Relaxed structures from a DFT study of interstitial O near the interface of amorphous HfO2 on amorphous InGa3Zn2O8

They can include metastable forms and reference structures, such as a clean host or a free molecule. Learned potentials proposed many of the starting structures, and made any amorphous part.

A periodic cell (Ga30Hf40In10O161Zn20, charge -2), relaxed in r2SCAN:
261
Lattice="11 0 0 0 11 0 0 0 25.96" pbc="T T T"
O 6.282 8.387 0.041
Ga 0.911 4.838 0.171
O 0.656 1.317 0.386
Ga 1.826 9.348 0.555
O 4.282 10.988 0.68
O 4.529 5.746 0.781
O 10.303 5.826 0.942
O 0.515 8.078 0.855
O 3.453 8.449 0.928
Zn 4.791 1.885 0.985
In 9.769 2.442 1.097
O 7.727 9.95 1.331
Zn 7.311 0.846 1.702
O 1.847 5.509 1.677
O 7.197 5.849 1.708
Zn 7.096 7.96 1.788
In 9.816 9.797 1.81
O 1.081 10.368 1.947
Ga 1.43 1.293 2.127
O 6.237 2.624 2.146
Zn 5.707 4.573 2.065
Ga 4.515 9.77 2.094
O 3.181 2.03 2.185
Ga 0.523 6.769 2.268
O 9.036 7.762 2.349
O 0.611 3.034 2.382
O 9.367 0.857 2.466
Ga 8.906 5.624 2.533
In 3.481 6.765 2.475
O 8.931 3.732 2.567
Zn 2.639 3.842 2.7
O 5.246 8.083 2.868
O 5.786 0.062 2.962
O 1.719 7.854 3.165
O 4.242 4.896 3.393
O 3.373 10.16 3.499
Zn 7.567 2.874 3.62
O 10.599 5.807 3.562
Zn 4.069 1.011 3.715
Ga 1.523 9.669 3.727
Ga 0.152 4.07 3.872
O 10.314 9.647 3.966
O 1.187 0.773 4.062
O 8.181 6.059 4.296
Ga 6.762 10.668 4.448
In 10.092 0.802 4.49
In 9.069 7.962 4.49
O 1.883 4.276 4.56
Ga 5.455 7.911 4.718
O 7.113 8.906 4.697
O 8.02 1.004 4.913
O 3.463 6.909 4.872
O 10.229 2.975 5.024
O 6.595 3.578 5.079
Ga 3.443 5.063 5.158
O 3.67 2.006 5.253
Ga 7.198 5.208 5.544
O 1.615 9.346 5.581
O 5.885 6.46 5.718
O 5.843 0.282 5.918
In 1.888 1.298 6.017
Ga 2.748 8.046 6.106
Zn 5.045 2.943 6.153
O 4.562 8.721 6.319
O 9.741 7.931 6.448
O 10.81 0.358 6.53
Ga 7.429 1.148 6.743
Zn 0.026 9.341 6.691
Ga 10.402 3.442 6.792
O 4.052 4.563 6.829
Ga 4.727 10.419 7.072
O 1.016 2.697 7.306
O 7.905 5.219 7.267
O 10.496 5.194 7.26
O 3.017 0.047 7.374
Zn 5.637 7.252 7.42
O 6.279 2.355 7.542
O 9.047 2.356 7.547
Ga 9.063 6.667 7.611
O 1.986 7.484 7.675
O 8.3 10.784 7.729
Ga 9.902 0.668 8.167
O 7.39 7.701 8.174
Zn 0.861 5.939 8.277
O 5.784 10.463 8.546
O 0.376 9.877 8.642
In 7.625 3.654 8.682
Ga 4.136 4.719 8.766
Ga 7.403 9.461 8.824
O 4.489 6.728 8.871
Ga 2.189 10.411 8.906
Zn 1.724 2.767 9.021
Zn 5.412 1.561 9.136
O 3.723 2.918 9.122
O 10.127 6.946 9.195
Ga 2.797 7.448 9.411
O 5.929 4.691 9.526
O 2.326 5.493 9.532
O 3.415 9.234 9.609
O 1.916 0.885 9.92
O 9.85 1.055 9.991
Ga 10.676 8.742 9.985
O 7.087 2.124 10.061
O 8.88 9.4 10.115
In 6.248 6.666 10.208
O 8.732 4.241 10.45
O 6.325 8.833 10.422
O 1.282 7.803 10.527
O 4.725 0.73 10.692
O 1.037 3.26 10.738
Ga 9.454 5.933 10.683
Ga 4.823 9.924 10.75
Ga 8.22 0.972 10.929
Zn 0.45 0.571 11.063
In 3.296 2.092 11.198
O 8.069 6.954 11.175
Ga 1.758 4.931 11.396
Zn 7.188 3.521 11.635
O 3.437 4.121 11.657
O 10.87 5.419 11.682
Ga 7.834 8.902 11.663
O 0.149 9.647 11.686
O 5.113 6.671 11.944
O 7.348 10.775 12.003
In 10.264 3.171 12.058
O 8.368 2.112 12.42
Ga 1.121 8.055 12.446
O 4.52 9.46 12.473
Ga 4.692 5.045 12.571
O 2.01 6.351 12.746
O 0.142 1.348 12.802
O 2.897 1.102 12.967
O 5.943 3.789 13.005
Zn 5.665 8.091 13.254
Zn 10.55 10.484 13.284
O 1.103 3.809 13.388
O 7.566 8.378 13.383
O 10.542 7.549 13.458
O 9.487 4.268 13.694
Zn 3.342 10.296 13.675
Hf 7.286 0.856 13.95
Hf 0.078 5.603 13.872
O 2.155 8.658 13.914
O 8.936 10.896 14.146
Hf 1.663 2.091 14.168
O 4.179 5.31 14.344
Zn 9.052 8.227 14.615
Hf 3.139 7.036 14.704
O 5.579 1.844 14.895
O 4.962 7.916 15.03
O 0.228 10.298 15.045
Hf 5.195 3.778 15.197
O 6.206 10.482 15.2
O 8.421 1.988 15.337
O 1.584 5.813 15.277
O 3.04 2.904 15.482
O 6.992 4.735 15.531
O 2.996 10.774 15.531
Hf 8.807 3.981 15.635
O 10.022 5.703 15.651
O 0.592 1.705 15.822
Hf 9.774 0.416 16.025
O 8.662 9.472 16.084
Hf 4.734 0.498 16.305
Hf 6.385 8.752 16.398
Hf 1.361 9.41 16.411
O 7.765 7.218 16.466
O 2.699 7.778 16.578
O 10.949 7.856 16.812
O 10.966 3.832 17.02
Hf 0.551 5.918 17.008
Hf 1.831 2.821 17.198
O 5.238 4.002 17.173
O 4.888 9.768 17.484
O 10.61 10.247 17.575
O 6.082 1.165 17.718
O 8.418 4.206 17.652
Hf 6.838 5.653 17.695
O 5.448 7.226 17.655
O 9.496 1.58 17.847
Hf 9.094 8.311 17.774
O 3.539 1.714 17.874
O 2.133 4.729 17.966
O 2.297 9.989 18.044
O 7.403 9.474 18.217
Hf 3.707 8.116 18.389
O 1.083 1.644 18.705
Hf 5.334 2.807 18.829
Hf 9.985 3.491 18.806
O 8.218 6.705 18.847
O 10.752 5.676 18.904
O 1.719 7.536 19.099
Hf 10.251 0.33 19.24
Hf 2.782 0.424 19.401
Hf 6.61 10.992 19.358
O 6.143 4.719 19.464
O 3.842 6.36 19.6
O 10.109 8.379 19.604
O 7.022 2.097 19.856
Hf 1.813 5.592 19.869
O 4.74 0.931 20.049
O 3.637 9.407 20.062
O 8.51 10.803 20.203
O 0.779 3.859 20.295
O 8.92 4.414 20.27
O 0.912 10.682 20.291
O 9.947 2.008 20.43
O 4.21 3.401 20.436
Hf 9.462 6.391 20.458
Hf 0.897 8.681 20.564
O 6.269 9.799 21.045
Hf 4.784 5.308 21.082
O 2.438 1.555 21.189
Hf 7.636 3.281 21.326
O 0.407 6.707 21.321
O 8.139 7.652 21.41
Hf 0.627 2.283 21.473
O 2.697 5.553 21.714
Hf 4.488 9.03 21.872
Hf 8.195 9.602 21.856
Hf 4.265 1.991 22.016
O 6.642 4.892 22.026
O 5.344 7.154 21.995
O 10.33 9.417 22.009
O 2.362 8.394 22.093
O 9.114 5.62 22.508
O 6.265 2.119 22.552
O 4.284 10.946 22.56
O 4.261 3.937 22.904
O 8.738 2.747 22.959
Hf 1.703 6.734 23.038
Hf 7.251 6.656 22.964
O 0.522 3.436 23.119
O 0.47 0.914 23.244
O 7.171 8.711 23.512
O 8.725 10.731 23.542
Hf 9.726 4.299 23.848
Hf 10.74 10.138 23.788
O 0.432 8.189 24.006
O 3.217 1.695 24.067
O 4.279 8.891 24.052
Hf 7.144 2.191 24.426
O 3.139 6.318 24.416
O 0.346 5.762 24.494
O 5.813 5.941 24.504
Hf 3.961 10.834 24.569
O 6.111 0.297 24.743
Hf 1.311 2.147 24.659
Hf 4.174 4.456 24.761
O 8.475 6.673 24.76
O 1.933 10.293 24.962
O 8.081 3.935 25.055
Hf 7.529 9.92 25.15
O 5.469 3.004 25.424
Hf 10.24 7.328 25.379
Hf 4.647 7.428 25.381
O 10.722 3.478 25.535
O 2.368 3.804 25.484
O 9.647 9.399 25.532
Zn 7.265 5.487 25.805
O 8.254 1.298 25.917

A periodic cell (Ga30Hf40In10O161Zn20, charge -2), relaxed in r2SCAN:
261
Lattice="11 0 0 0 11 0 0 0 25.96" pbc="T T T"
O 6.278 8.402 0.043
Ga 0.921 4.831 0.149
O 0.67 1.315 0.352
Ga 1.831 9.339 0.545
O 4.298 10.978 0.674
O 4.538 5.732 0.771
O 10.312 5.812 0.929
O 0.515 8.072 0.859
O 3.457 8.441 0.922
Zn 4.806 1.875 0.971
In 9.792 2.433 1.078
O 7.735 9.95 1.33
Zn 7.326 0.843 1.704
O 1.855 5.492 1.662
O 7.202 5.832 1.694
Zn 7.096 7.948 1.782
In 9.823 9.785 1.809
O 1.091 10.36 1.939
Ga 1.438 1.277 2.105
O 6.242 2.611 2.142
Zn 5.715 4.561 2.059
Ga 4.522 9.756 2.091
O 3.189 2.018 2.172
Ga 0.534 6.752 2.26
O 9.031 7.745 2.339
O 0.621 3.015 2.368
O 9.386 0.849 2.458
O 8.935 3.715 2.546
Ga 8.91 5.607 2.522
In 3.488 6.75 2.467
Zn 2.652 3.829 2.695
O 5.245 8.065 2.872
O 5.789 0.046 2.966
O 1.73 7.835 3.159
O 4.252 4.888 3.392
O 10.604 5.787 3.548
O 3.377 10.146 3.496
Zn 7.579 2.859 3.616
Zn 4.078 1 3.702
Ga 1.531 9.649 3.728
Ga 0.162 4.051 3.861
O 10.318 9.623 3.96
O 1.188 0.747 4.058
O 8.183 6.032 4.285
In 10.09 0.779 4.488
O 1.892 4.27 4.548
In 9.064 7.939 4.482
Ga 6.753 10.637 4.456
Ga 5.445 7.883 4.73
O 7.107 8.876 4.696
O 8.009 0.979 4.904
O 3.468 6.898 4.886
O 10.232 2.958 5.008
O 6.608 3.55 5.084
O 3.678 1.99 5.243
Ga 3.452 5.05 5.164
Ga 7.207 5.185 5.54
O 1.616 9.306 5.586
O 5.885 6.426 5.719
O 5.842 0.233 5.943
In 1.902 1.253 6.003
Ga 2.756 8.02 6.14
Zn 5.042 2.928 6.156
O 9.742 7.888 6.436
O 4.572 8.685 6.356
O 10.798 0.317 6.528
Ga 7.41 1.129 6.736
Zn 0.016 9.303 6.686
Ga 10.419 3.411 6.78
O 4.054 4.545 6.844
Ga 4.733 10.384 7.113
O 1.038 2.666 7.271
O 7.903 5.205 7.27
O 10.499 5.151 7.29
O 3.015 0.007 7.367
Zn 5.647 7.193 7.436
O 6.262 2.33 7.549
O 9.041 2.325 7.508
Ga 9.062 6.654 7.625
O 2.01 7.441 7.712
O 8.262 10.743 7.704
Ga 9.863 0.626 8.144
O 7.387 7.682 8.174
Zn 0.875 5.898 8.297
In 7.651 3.611 8.649
O 0.369 9.797 8.636
O 5.749 10.452 8.625
Ga 4.144 4.679 8.796
Ga 7.393 9.432 8.838
O 4.508 6.667 8.901
Ga 2.166 10.338 8.877
Zn 1.725 2.685 8.994
O 3.722 2.889 9.144
Zn 5.373 1.588 9.191
O 10.157 6.926 9.197
Ga 2.803 7.409 9.466
O 5.963 4.621 9.59
O 2.333 5.484 9.588
O 3.433 9.197 9.576
O 1.898 0.799 9.9
O 9.839 0.99 9.945
O 7.124 2.049 10.021
Ga 10.667 8.72 10.024
O 8.867 9.334 10.091
In 6.209 6.62 10.281
O 8.786 4.191 10.417
O 6.324 8.808 10.466
O 1.306 7.859 10.609
O 1.086 3.178 10.711
Ga 9.485 5.899 10.663
Ga 4.817 9.941 10.701
O 4.729 0.766 10.799
Ga 8.27 0.956 10.973
Zn 0.443 0.483 11.063
O 8.073 6.883 11.156
In 3.171 2.037 11.263
Ga 1.765 4.821 11.417
Zn 7.089 3.49 11.482
O 10.919 5.389 11.641
O 3.462 4.057 11.72
Ga 7.87 8.825 11.668
O 10.979 9.608 11.797
O 4.995 6.648 11.966
In 10.127 3.236 12.062
O 7.58 10.694 12.114
O 8.196 2.127 12.449
O 4.477 9.49 12.435
Ga 1.066 8.069 12.511
O 10.743 1.313 12.605
Ga 4.628 5.031 12.691
O 2.043 6.301 12.827
O 2.491 0.982 12.896
O 6.109 3.994 12.975
Zn 5.609 8.117 13.191
O 1.026 3.703 13.281
Zn 10.132 10.523 13.313
O 10.518 7.434 13.414
O 7.534 8.248 13.367
Zn 3.222 10.291 13.576
O 9.441 4.467 13.702
Hf 0.167 5.543 13.871
Hf 7.148 0.917 14
O 2.064 8.624 14.014
Hf 1.192 1.891 14.167
O 4.313 5.18 14.522
Zn 8.857 7.394 14.522
O 8.73 10.902 14.614
O 5.291 1.823 14.727
Hf 3.109 6.891 14.719
O 0.403 10.885 14.822
O 4.849 7.907 14.949
Hf 5.888 3.812 15.085
O 10.417 2.379 15.189
O 7.689 2.532 15.156
O 6.146 10.491 15.242
O 1.596 5.684 15.351
O 3.064 10.697 15.475
O 2.342 2.542 15.623
Hf 9.142 3.973 15.742
O 7.274 5.145 15.661
O 10.084 5.896 15.683
Hf 9.867 0.68 16.11
O 8.005 7.921 16.162
Hf 4.689 0.579 16.263
Hf 1.452 9.642 16.263
Hf 6.125 8.697 16.362
O 2.542 7.681 16.593
O 10.885 8.223 16.816
O 5.439 3.843 17.066
O 0.136 4.004 17.075
Hf 0.682 6.315 17.061
O 0.388 0.049 17.265
Hf 1.972 3.129 17.428
O 4.742 9.734 17.422
O 5.416 7.094 17.51
O 9.059 10.481 17.613
O 6.099 1.073 17.691
O 8.513 4.277 17.683
O 9.605 1.932 17.776
Hf 6.839 5.557 17.754
O 3.59 1.754 17.874
Hf 8.96 8.468 17.874
O 2.299 5.01 18.049
O 2.375 9.894 18.035
O 7.063 9.234 18.267
Hf 3.653 8.138 18.382
Hf 5.379 2.739 18.81
O 8.191 6.743 18.759
O 1.174 1.91 18.862
Hf 10.103 3.65 18.854
O 10.782 5.784 18.877
Hf 10.223 0.448 19.04
O 1.677 7.58 19.081
Hf 2.797 0.426 19.347
Hf 6.643 10.915 19.329
O 6.126 4.68 19.434
O 10.114 8.413 19.595
O 3.877 6.48 19.707
O 7.051 2.086 19.818
O 4.766 0.903 20.019
Hf 1.826 5.699 19.951
O 3.612 9.427 20.079
O 0.848 10.745 20.158
O 8.528 10.792 20.186
O 8.926 4.496 20.288
O 9.941 2.045 20.371
O 4.222 3.391 20.412
O 0.786 3.974 20.356
Hf 9.477 6.457 20.451
Hf 0.889 8.776 20.575
Hf 4.794 5.303 21.117
O 6.284 9.803 21.065
O 2.478 1.481 21.189
Hf 7.671 3.264 21.287
O 0.412 6.765 21.329
Hf 0.667 2.249 21.376
O 8.139 7.678 21.383
O 2.723 5.59 21.771
Hf 4.504 9.028 21.866
Hf 8.218 9.634 21.852
Hf 4.294 1.977 21.994
O 6.678 4.897 21.988
O 5.368 7.151 22.027
O 10.367 9.431 22.011
O 2.344 8.444 22.095
O 6.294 2.121 22.523
O 9.151 5.68 22.531
O 4.325 10.941 22.561
O 8.764 2.737 22.916
O 4.29 3.936 22.887
Hf 7.27 6.669 22.967
O 0.546 3.402 23.06
Hf 1.708 6.782 23.067
O 0.501 0.904 23.189
O 7.197 8.723 23.507
O 8.75 10.747 23.544
Hf 9.772 4.278 23.789
Hf 10.763 10.153 23.799
O 3.241 1.692 24.049
O 0.436 8.204 24.027
O 4.282 8.885 24.045
Hf 7.166 2.196 24.403
O 3.139 6.325 24.432
O 0.35 5.766 24.479
O 5.824 5.937 24.495
Hf 1.328 2.143 24.614
Hf 3.981 10.832 24.563
O 6.129 0.302 24.735
Hf 4.188 4.454 24.752
O 8.45 6.728 24.789
O 8.104 3.949 24.991
O 1.942 10.293 24.954
Hf 7.543 9.921 25.15
O 5.488 3.006 25.41
Hf 10.234 7.324 25.383
Hf 4.66 7.425 25.378
O 10.735 3.473 25.498
O 2.377 3.801 25.453
O 9.661 9.41 25.539
Zn 7.287 5.471 25.792
O 8.263 1.315 25.91

A periodic cell (Ga30Hf40In10O161Zn20, charge -1, net moment 1 μB), relaxed in r2SCAN:
261
Lattice="11 0 0 0 11 0 0 0 25.96" pbc="T T T"
O 6.252 8.433 0.045
Ga 0.883 4.855 0.171
O 0.642 1.331 0.378
Ga 1.81 9.364 0.552
O 4.276 10.993 0.668
O 4.512 5.754 0.765
O 10.286 5.839 0.94
O 0.502 8.089 0.853
O 3.434 8.461 0.925
Zn 4.781 1.89 0.978
In 9.754 2.443 1.093
O 7.72 9.963 1.339
Zn 7.302 0.859 1.718
O 1.833 5.513 1.673
O 7.181 5.861 1.712
Zn 7.083 7.971 1.785
In 9.807 9.803 1.821
O 1.064 10.377 1.946
Ga 1.417 1.298 2.126
O 6.224 2.624 2.144
Zn 5.702 4.577 2.064
Ga 4.506 9.772 2.089
O 3.169 2.033 2.177
Ga 0.512 6.776 2.268
O 9.024 7.767 2.349
O 0.597 3.033 2.384
O 9.359 0.863 2.469
Ga 8.896 5.623 2.532
In 3.47 6.764 2.474
O 8.91 3.733 2.552
Zn 2.628 3.845 2.692
O 5.232 8.079 2.865
O 5.78 0.06 2.972
O 1.713 7.854 3.166
O 4.24 4.887 3.381
O 3.361 10.166 3.489
Zn 7.556 2.886 3.617
O 10.594 5.802 3.559
Zn 4.068 1.017 3.701
Ga 1.518 9.668 3.729
Ga 0.156 4.069 3.883
O 10.313 9.64 3.976
O 1.184 0.766 4.065
O 8.18 6.043 4.302
In 10.094 0.797 4.498
In 9.064 7.949 4.493
Ga 6.755 10.652 4.457
O 1.89 4.264 4.562
Ga 5.457 7.883 4.712
O 7.107 8.888 4.693
O 8.031 0.969 4.933
O 3.468 6.885 4.871
O 10.225 2.969 5.027
O 6.611 3.553 5.102
Ga 3.462 5.035 5.159
O 3.691 1.987 5.259
Ga 7.214 5.186 5.562
O 1.621 9.328 5.587
O 5.894 6.436 5.718
O 5.865 0.251 5.952
In 1.909 1.266 6.012
Ga 2.751 8.021 6.104
Zn 5.071 2.898 6.179
O 4.567 8.693 6.322
O 10.823 0.34 6.546
O 9.739 7.908 6.453
Zn 0.017 9.326 6.676
Ga 7.466 1.103 6.761
Ga 10.427 3.404 6.799
O 4.078 4.529 6.831
Ga 4.734 10.384 7.084
O 1.054 2.679 7.295
O 7.926 5.185 7.287
O 10.516 5.157 7.269
O 3.028 0.024 7.38
Zn 5.64 7.235 7.412
O 6.321 2.312 7.569
O 9.092 2.313 7.581
Ga 9.1 6.626 7.617
O 2.01 7.447 7.683
O 8.329 10.753 7.775
Ga 9.946 0.621 8.215
O 7.399 7.657 8.201
Zn 0.898 5.898 8.262
O 0.371 9.851 8.649
O 5.791 10.402 8.567
In 7.678 3.598 8.7
Ga 4.183 4.667 8.767
Ga 7.433 9.42 8.843
O 4.523 6.667 8.874
Ga 2.188 10.357 8.891
Zn 1.744 2.681 9.011
O 3.756 2.861 9.102
Zn 5.496 1.484 9.156
O 10.185 6.916 9.197
Ga 2.825 7.401 9.417
O 5.979 4.621 9.546
O 3.451 9.185 9.546
O 2.343 5.473 9.555
O 1.951 0.802 9.955
Ga 10.697 8.722 10.014
O 9.926 1.007 10.05
O 7.172 2.036 10.095
O 8.912 9.359 10.136
In 6.315 6.624 10.165
O 8.812 4.165 10.474
O 6.381 8.811 10.457
O 1.325 7.857 10.561
O 4.821 0.678 10.738
O 1.107 3.172 10.74
Ga 9.535 5.87 10.666
Ga 4.836 9.863 10.693
Ga 8.301 0.889 10.985
In 3.36 2.052 11.143
O 8.136 6.878 11.137
Zn 0.528 0.509 11.174
Ga 1.825 4.853 11.394
Zn 7.243 3.444 11.629
O 3.519 4.082 11.613
O 10.959 5.346 11.657
Ga 7.896 8.807 11.688
O 0.103 9.641 11.804
O 5.154 6.614 11.884
In 10.32 3.111 12.05
O 7.555 10.684 12.156
O 4.441 9.331 12.392
O 8.421 2.053 12.479
Ga 4.777 4.993 12.527
Ga 1.143 8.068 12.466
O 2.083 6.364 12.768
O 2.938 1.077 12.907
O 0.133 1.302 12.905
O 6.029 3.764 13.013
Zn 5.657 8.028 13.192
O 1.255 3.787 13.311
O 10.579 7.453 13.351
O 7.561 8.176 13.355
Zn 10.401 10.43 13.422
Zn 3.407 10.281 13.603
O 9.637 4.22 13.744
Hf 0.178 5.554 13.834
Hf 7.362 0.878 14.033
O 2.107 8.649 14.038
Hf 1.772 2.086 14.141
O 4.23 5.262 14.301
Zn 8.978 7.583 14.561
O 8.896 10.826 14.558
Hf 3.139 6.927 14.664
O 5.672 1.853 14.907
O 4.914 7.882 14.972
O 0.269 10.477 15.14
Hf 5.294 3.793 15.192
O 6.167 10.466 15.199
O 8.491 2.141 15.335
O 1.598 5.715 15.296
O 3.023 10.852 15.414
O 3.124 2.917 15.472
O 7.038 4.79 15.521
O 9.991 5.957 15.558
Hf 8.891 4.132 15.696
O 0.65 1.909 15.815
O 8.408 8.958 15.816
Hf 9.939 0.798 16.081
Hf 1.519 9.396 16.173
Hf 4.748 0.52 16.277
Hf 6.266 8.693 16.36
O 7.696 7.164 16.538
O 2.667 7.643 16.575
O 10.972 8.048 16.819
O 10.96 4.038 16.955
Hf 0.619 6.135 17.034
Hf 1.878 2.974 17.177
O 5.287 4.015 17.185
O 4.762 9.749 17.419
O 9.931 10.369 17.549
O 6.054 1.16 17.71
O 8.433 4.325 17.682
O 5.378 7.2 17.654
O 3.523 1.775 17.849
Hf 6.804 5.642 17.797
Hf 9.018 8.389 17.793
O 9.571 1.838 17.864
O 2.126 10.068 17.908
O 2.147 4.838 17.992
O 7.303 9.5 18.119
Hf 3.659 8.092 18.389
O 1.078 1.757 18.636
Hf 5.292 2.806 18.844
Hf 10.059 3.644 18.835
O 10.734 5.758 18.883
O 8.152 6.783 18.916
O 1.677 7.548 19.05
Hf 10.158 0.435 19.233
Hf 2.711 0.471 19.323
Hf 6.557 0 19.352
O 6.13 4.706 19.525
O 10.096 8.411 19.583
O 3.822 6.41 19.662
O 6.978 2.1 19.846
Hf 1.796 5.644 19.911
O 4.685 0.939 20.012
O 3.507 9.444 20.012
O 0.828 10.739 20.191
O 8.455 10.834 20.179
O 0.758 3.912 20.298
O 8.907 4.482 20.282
O 9.906 2.083 20.445
O 4.165 3.425 20.439
Hf 9.438 6.461 20.48
Hf 0.878 8.74 20.529
O 6.219 9.799 21.017
O 2.393 1.564 21.142
Hf 4.755 5.321 21.154
Hf 7.605 3.32 21.296
O 0.402 6.762 21.304
O 8.125 7.709 21.433
Hf 0.598 2.311 21.486
O 2.667 5.582 21.752
Hf 4.418 9.05 21.848
Hf 8.155 9.65 21.87
Hf 4.222 2.006 22.011
O 5.314 7.19 22.008
O 10.309 9.474 21.985
O 6.63 4.928 22.051
O 2.322 8.439 22.079
O 6.227 2.147 22.525
O 9.108 5.685 22.525
O 4.247 10.96 22.535
O 8.7 2.793 22.936
O 4.242 3.967 22.908
Hf 7.234 6.7 22.986
O 0.499 3.467 23.115
Hf 1.668 6.778 23.058
O 0.455 0.943 23.227
O 7.161 8.756 23.523
O 8.709 10.776 23.54
Hf 9.695 4.328 23.847
Hf 10.717 10.168 23.782
O 3.191 1.711 24.037
O 0.388 8.217 23.994
O 4.256 8.912 24.026
Hf 7.115 2.215 24.407
O 3.11 6.355 24.421
O 0.321 5.789 24.496
O 5.792 5.976 24.503
Hf 3.943 10.853 24.558
O 6.083 0.325 24.715
Hf 1.291 2.172 24.658
Hf 4.152 4.488 24.779
O 8.441 6.701 24.782
O 8.056 3.953 25.049
O 1.916 10.307 24.954
Hf 7.513 9.967 25.167
O 5.442 3.023 25.415
Hf 10.212 7.354 25.386
Hf 4.628 7.463 25.378
O 10.697 3.493 25.527
O 2.345 3.823 25.476
O 9.63 9.427 25.528
Zn 7.237 5.497 25.811
O 8.217 1.306 25.904
